DFT results

## Ta3Nb2V2S2 (space group I4/mmm)
DFT-r2SCAN results
density ρ: 9.72 g/cm^3
cohesive energy: 6.23 eV/atom
D(E$_F$): 0.71 per eV per atom

## Ba1 Be1 O2 (space group Cmce)
DFT-r2SCAN results
density ρ: 5.69 g/cm^3
decomposition energy ΔE$_d$ (compound minus competing phases): -8 meV/atom
cohesive energy: 5.80 eV/atom

## Ga1 Ge1 Ni1 (space group R-3m)
DFT-r2SCAN results
density ρ: 7.47 g/cm^3
decomposition energy ΔE$_d$ (compound minus competing phases): 37 meV/atom
cohesive energy: 4.05 eV/atom
D(E$_F$): 0.32 per eV per atom

## BaLaSiO3N (space group Pnma)
DFT-r2SCAN results
density ρ: 5.99 g/cm^3
cohesive energy: 6.28 eV/atom

## Al1 P1 S1 Zn1 (space group Pmn2$_1$)
DFT-r2SCAN results
density ρ: 3.23 g/cm^3
decomposition energy ΔE$_d$ (compound minus competing phases): -7 meV/atom
cohesive energy: 3.72 eV/atom

## N10 O6 Re4 Si5 Zn3 (space group R3m), nonmagnetic calculation
DFT-r2SCAN results
density ρ: 8.04 g/cm^3
cohesive energy: 5.55 eV/atom

## Ag15 In1 S16 Se8 Sn7 Tc1 (space group P1)
r²SCANh results
density ρ: 5.14 g/cm^3
decomposition energy ΔE$_d$ (compound minus competing phases): 62 meV/atom

## L12 Ti3Al (space group Pm-3m)
DFT-r2SCAN results
density ρ: 4.27 g/cm^3
D(E$_F$): 0.95 per eV per atom
lab value: Ti3Al (P63/mmc): density 4.2 g/cm³

## CsZnP (space group P63/mmc)
DFT-r2SCAN results
density ρ: 4.49 g/cm^3
decomposition energy ΔE$_d$ (compound minus competing phases): -69 meV/atom
cohesive energy: 2.38 eV/atom

## Cl1 O1 Y1 (space group Pmmn)
DFT-r2SCAN results
density ρ: 3.44 g/cm^3
cohesive energy: 6.12 eV/atom

## Al2 Cu1 N4 P1 (space group Pmc2$_1$)
DFT-r2SCAN results
density ρ: 4.25 g/cm^3
decomposition energy ΔE$_d$ (compound minus competing phases): -44 meV/atom
cohesive energy: 5.20 eV/atom

## Na2HfTe3 (space group C2/m)
r²SCAN+rVV10 results
density ρ: 5.76 g/cm^3
decomposition energy ΔE$_d$ (compound minus competing phases): -50 meV/atom
cohesive energy: 3.84 eV/atom

## Ba1 La1 Pd2 (space group Pmmn)
DFT-r2SCAN results
density ρ: 7.16 g/cm^3
decomposition energy ΔE$_d$ (compound minus competing phases): 9 meV/atom
cohesive energy: 4.25 eV/atom
D(E$_F$): 0.73 per eV per atom

## Ca2 O3 (space group P2/c)
r²SCAN+rVV10 results
density ρ: 3.30 g/cm^3
decomposition energy ΔE$_d$ (compound minus competing phases): 37 meV/atom
cohesive energy: 5.21 eV/atom

## Co4 Ge1 P3 (space group P2$_1$/m)
DFT-r2SCAN results
density ρ: 7.16 g/cm^3
decomposition energy ΔE$_d$ (compound minus competing phases): 7 meV/atom
cohesive energy: 4.55 eV/atom
D(E$_F$): 0.31 per eV per atom

## Ir6 Mn1 W1 (space group P-6m2)
DFT-r2SCAN results
density ρ: 20.31 g/cm^3
decomposition energy ΔE$_d$ (compound minus competing phases): 0 meV/atom
cohesive energy: 7.05 eV/atom
D(E$_F$): 0.53 per eV per atom

## Cl36 Cs12 Mg11 Os1 (space group P-31m)
r²SCAN+rVV10 results
density ρ: 3.39 g/cm^3
decomposition energy ΔE$_d$ (compound minus competing phases): 28 meV/atom
cohesive energy: 3.65 eV/atom

## Cd3 Hg2 S2 Se3 (space group C222)
r²SCAN+rVV10 results
density ρ: 6.34 g/cm^3
decomposition energy ΔE$_d$ (compound minus competing phases): 34 meV/atom
cohesive energy: 2.50 eV/atom

## O5 Re2 (space group C2/c), nonmagnetic calculation
DFT-r2SCAN results
density ρ: 9.66 g/cm^3
cohesive energy: 5.84 eV/atom
D(E$_F$): 0.244 per eV per atom
lab value: O5 Re2 (tetragonal): density 7 g/cm³

## As2 Ca3 Se2 Sn2 (space group R-3m)
r²SCAN+rVV10 results
density ρ: 4.65 g/cm^3
decomposition energy ΔE$_d$ (compound minus competing phases): 19 meV/atom
cohesive energy: 4.16 eV/atom

## C3 Hg2 In1 Ti4 (space group R3m)
DFT-r2SCAN results
density ρ: 8.30 g/cm^3
decomposition energy ΔE$_d$ (compound minus competing phases): 42 meV/atom
cohesive energy: 5.17 eV/atom
D(E$_F$): 0.39 per eV per atom

## N14 Nb11 (space group P3$_1$)
DFT-r2SCAN results
density ρ: 7.13 g/cm^3
decomposition energy ΔE$_d$ (compound minus competing phases): 55 meV/atom
cohesive energy: 6.70 eV/atom
D(E$_F$): 0.23 per eV per atom

## NaHfTi2N4 (space group R3m)
DFT-r2SCAN results
density ρ: 6.64 g/cm^3
decomposition energy ΔE$_d$ (compound minus competing phases): 66 meV/atom
cohesive energy: 6.10 eV/atom
D(E$_F$): 0.30 per eV per atom

## ZnO2 (space group Pa-3)
DFT-r2SCAN results
density ρ: 5.59 g/cm^3
cohesive energy: 3.27 eV/atom
lab value: density 5.5 g/cm³ (298 K)

## La1 Pd17 Sr6 (space group R3m)
DFT-r2SCAN results
density ρ: 8.66 g/cm^3
decomposition energy ΔE$_d$ (compound minus competing phases): 13 meV/atom
cohesive energy: 4.15 eV/atom
D(E$_F$): 0.42 per eV per atom

## B12 Cu1 Ni11 (space group Cm)
DFT-r2SCAN results
density ρ: 7.27 g/cm^3
decomposition energy ΔE$_d$ (compound minus competing phases): 36 meV/atom
cohesive energy: 5.56 eV/atom
D(E$_F$): 0.29 per eV per atom

## Ti21W2O48 (space group P2/m)
r²SCAN+U results
density ρ: 4.68 g/cm^3
decomposition energy ΔE$_d$ (compound minus competing phases): 37 meV/atom

## Ta3GeSi5 (space group C2)
DFT-r2SCAN results
density ρ: 9.51 g/cm^3
decomposition energy ΔE$_d$ (compound minus competing phases): 31 meV/atom
cohesive energy: 6.08 eV/atom
D(E$_F$): 0.33 per eV per atom

## YSn2O3Cl (space group P4/nmm)
r²SCAN+rVV10 results
density ρ: 5.72 g/cm^3
decomposition energy ΔE$_d$ (compound minus competing phases): 37 meV/atom
cohesive energy: 5.33 eV/atom

## Ca3 H4 O8 Si2 V2 (space group I-42d)
DFT-r2SCAN results
density ρ: 3.14 g/cm^3
decomposition energy ΔE$_d$ (compound minus competing phases): 67 meV/atom
cohesive energy: 5.31 eV/atom

## Na8 O18 Si7 (space group R-3m)
DFT-r2SCAN results
density ρ: 3.02 g/cm^3
decomposition energy ΔE$_d$ (compound minus competing phases): 30 meV/atom
cohesive energy: 5.47 eV/atom

## Ba1 In2 Se2 Te2 (space group Pnma)
r²SCAN+rVV10 results
density ρ: 6.19 g/cm^3
decomposition energy ΔE$_d$ (compound minus competing phases): 109 meV/atom
cohesive energy: 3.54 eV/atom